r2SCAN+rVV10 run on La2InSe (Cmcm, no. 63) finished: electrons per atom (filled shells, La 5d) = 2.1, band centre from the Fermi level (filled shells, La 5d) = -2.11 eV, electrons per atom (filled shells, La 4f) = 0.1, band centre from the Fermi level (filled shells, La 4f) = -1.88 eV, electrons per atom (filled shells, In 5s) = 1.1, band centre from the Fermi level (filled shells, In 5s) = -5.18 eV
r2SCAN run on LaNi2Ga2 (Fddd, no. 70) finished: permittivity at 633 nm (ε1) = -2.7, permittivity at 633 nm (ε2) = 14